Simulation summary

intermetallic V3Ni6ZnGa2 (P-3m1) was studied in r²SCAN, where its incompressibility equals 196 GPa.

Within r²SCAN, intermetallic CoIrZn2 (I4/mmm) is found to have an incompressibility of 181 GPa.

Within r²SCAN, zirconium silicide (Zr3Si) (I-4) is found to have an incompressibility of 116 GPa.

vanadium oxide (VO) (P42/mmc) was studied in r²SCAN+U, where its incompressibility equals 160 GPa.

Within r²SCAN, Br6 C1 Cs7 N1 (P1) is found to have an incompressibility of 15 GPa.

magnesium manganese aluminum germanide (MgMn2AlGe2) (P4/nmm) was studied in r²SCAN, where its incompressibility equals 70 GPa.

Mn2GaC MAX phase (P63/mmc) was studied in r²SCAN, where its incompressibility equals 165 GPa.

Ga1 N4 Sc1 Zn1 Zr1 (P3m1) was studied in r²SCAN, where its incompressibility equals 197 GPa.

Within r²SCAN+U, iron molybdenum oxide (Fe2MoO6) (P21/c) is found to have an incompressibility of 97 GPa.

potassium niobium selenide (KNbSe2) (P21/m) was studied in r²SCAN+rVV10, where its incompressibility equals 60 GPa.

CuFeIn2O5 (P-6m2) was studied in r²SCAN+U, where its incompressibility equals 166 GPa.

Within r²SCAN, CrNb12O10 (P4/mmm) is found to have an incompressibility of 233 GPa.

Within r²SCAN, α-BeO is found to have an incompressibility of 225 GPa. In experiments on it, the bulk modulus is 212 GPa (wurtzite, K' fixed at 4).

Fe3O3(OH)3·H2O (P21) was studied in r²SCAN+U+rVV10, where its incompressibility equals 120 GPa.

Within r²SCAN, As6 B16 Cr3 V33 (C2) is found to have an incompressibility of 244 GPa.

Ni3PdO4 (Cmmm) was studied in r²SCAN, where its incompressibility equals 207 GPa.

Within r²SCAN, molybdenum chromium phosphide (MoCrP2) (P-6m2) (spin polarisation off) is found to have an incompressibility of 218 GPa.

orthorhombic BiNbO4 was studied in r²SCAN, where its incompressibility equals 88 GPa.

Co3 Ge1 Pd3 Si2 (P-62m) was studied in r²SCAN, where its incompressibility equals 174 GPa.

Within r²SCAN+U, barium vanadium oxide (Ba3V2O7) (I4/mmm) is found to have an incompressibility of 116 GPa.

shandite (Ni3Pb2S2) was studied in r²SCAN, where its incompressibility equals 69 GPa.

Within r²SCAN+rVV10, intermetallic Cs3InBi2 (Ibam) is found to have an incompressibility of 11 GPa.

Within r²SCAN, Ge1 Mn1 O4 (Pmma) is found to have an incompressibility of 254 GPa.

intermetallic Nb5ZnGa3 (P63/mcm) (spin polarisation off) was studied in r²SCAN+rVV10, where its incompressibility equals 175 GPa.